Calculated properties

Within optB86b-vdW, Sc replacing Ca in powellite (CaMoO4) (1 in 8) is found to have a net spin moment of the cell of 1 μB and a largest spin moment on one atom of 0.293 μB. Within SCAN+rVV10, B substituting for C in AcCN2F (P21/m) (1 in 6) is found to have a net spin moment of the cell of 1 μB and a largest spin moment on one atom of 0.391 μB. Hg replacing Ag in KAgF4 (#140) (1 in 4) was studied in DFT (PBEsol), where its net spin moment of the cell equals 1 μB and its largest spin moment on one atom equals 0.340 μB. Within HLE16, Bi replacing Hf in RaSrHfSnO6 (#216) (1 in 4) is found to have a net spin moment of the cell of 0.926 μB and a largest spin moment on one atom of 0.180 μB. Within r2SCAN meta-GGA, a neutral Li interstitial defect in SrLa2RuO6 (#148) (30-atom cell) is found to have a net spin moment of the cell of 5 μB and a largest spin moment on one atom of 1.325 μB. V substituting for Cd in Ag2CdSiS4 (Pmn21) (1 in 4) was studied in r2SCAN meta-GGA, where its net spin moment of the cell equals 3 μB and its largest spin moment on one atom equals 2.470 μB. Within r2SCAN meta-GGA, V substituting for Hf in SrHfO3 (R-3c) (1 in 6) is found to have a net spin moment of the cell of 1 μB and a largest spin moment on one atom of 0.855 μB. Within DFT (PBEsol), Sc replacing Hf (site 2 of 2) in Sr3CaHf4O12 (#6) (1 in 8) (remark: doubtful: the moment doesn't fit the electron count, so bands are partly filled on this k-mesh) is found to have a net spin moment of the cell of 0.838 μB and a largest spin moment on one atom of 0.097 μB. Within r2SCAN meta-GGA, Fe replacing Zr in cubic ZrV2O7 (#205) (1 in 4) is found to have a net spin moment of the cell of 4 μB and a largest spin moment on one atom of 3.242 μB. Ti replacing Y in BaYF5 (#123) (1 in 4) was studied in DFT (PBEsol), where its net spin moment of the cell equals 0.999 μB and its largest spin moment on one atom equals 0.912 μB. Co replacing Si (6-fold site) in benitoite-type BaSi4O9 (1 in 8) was studied in PBEsol+SOC, where its net spin moment of the cell equals 0.997 μB, its largest spin moment on one atom equals 0.727 μB and its largest orbital moment on one atom, in size equals 0.431 μB. Te substituting for I (site 3 of 3) in Ba4PI5 (P-1) (1 in 15) was studied in r2SCAN+D3(BJ), where its net spin moment of the cell equals 1 μB and its largest spin moment on one atom equals 0.714 μB. Within DFT (PBEsol), Ir replacing Sn in rock-salt SnSe (#225) (1 in 16) (remark: doubtful: the moment doesn't fit the electron count, so bands are partly filled on this k-mesh) is found to have a net spin moment of the cell of 0.852 μB and a largest spin moment on one atom of 0.218 μB. N replacing O (site 1 of 9) in US2O9 (#2) (1 in 18) was studied in N12, where its net spin moment of the cell equals 0.999 μB and its largest spin moment on one atom equals 0.566 μB. Within r2SCAN+D3(BJ)-ATM, Ag replacing Cd (site 2 of 2) in Cd2AlBiO6 (#146) (1 in 8) is found to have a net spin moment of the cell of 1 μB and a largest spin moment on one atom of 0.417 μB. Within r2SCAN+D3(BJ)-ATM, V substituting for Hf (site 4 of 4) in Hf2S3Se (P3m1) (1 in 12) (remark: doubtful: the moment doesn't fit the electron count, so bands are partly filled on this k-mesh) is found to have a net spin moment of the cell of 1.254 μB and a largest spin moment on one atom of 1.434 μB. Within SCAN+rVV10, C substituting for N in SrNbNO2 (P4mm) (1 in 8) is found to have a net spin moment of the cell of 1 μB and a largest spin moment on one atom of 0.390 μB. Within r2SCAN+rVV10, Sb replacing Se in Ag2SeO3 (#14) (1 in 8) is found to have a net spin moment of the cell of 1 μB and a largest spin moment on one atom of 0.382 μB. In replacing Si in SiS2 (#14) (12.5% In) was studied in rVV10, where its net spin moment of the cell equals 1 μB and its largest spin moment on one atom equals 0.218 μB. Al replacing Pt (next to 6 S) in a sheet of Pt3SeS5 (1 in 9) was studied in DFT (PBEsol), where its net spin moment of the cell equals 1 μB and its largest spin moment on one atom equals 0.146 μB. A neutral Rb vacancy in Rb2CN2 (C2/m) (35-atom cell) was studied in optB88-vdW, where its net spin moment of the cell equals 1 μB and its largest spin moment on one atom equals 0.091 μB. A neutral H interstitial defect in ReSSe (#119) (24-atom cell) was studied in DFT (PBEsol) (remark: doubtful), where its net spin moment of the cell equals 0.007 μB and its largest spin moment on one atom equals 0.001 μB. Within DFT (PBEsol), a neutral Mg vacancy in MgZn2Se3 (I-4m2) (30-atom cell) (remark: doubtful: the moment doesn't fit the electron count, so bands are partly filled on this k-mesh) is found to have a net spin moment of the cell of 1.557 μB and a largest spin moment on one atom of 0.166 μB. A neutral Ca monovacancy (8-fold site) in CaCO3-IIIb (#2) (40-atom cell) was studied in r2SCAN meta-GGA, where its net spin moment of the cell equals 2 μB and its largest spin moment on one atom equals 0.198 μB.